Calculated properties

| Compound | Symmetry | Theory | Calculated band-gap energy [eV] |
|---|---|---|---|
| Lu4Al2O9 | P21/c | DFT-HSE06 | 5.77 |